DFT results

Sn(NMe2)4 adsorbed on bare AlN(10-10), coverage 0.59 × 10¹⁴ cm⁻², molecular state / r2SCAN+rVV10 (remark: at best metastable, as a reacted form is lower in r2SCAN+rVV10) / shortest bond from adsorbate Sn to surface N: 2.12 Å / shortest bond from adsorbate N to surface Al: 1.91 Å / largest Sn-N bond length change, adsorbed minus free molecule: 0.343 Å / largest C-N bond length change, adsorbed minus free molecule: 0.031 Å / largest C-H bond length change, adsorbed minus free molecule: 0.010 Å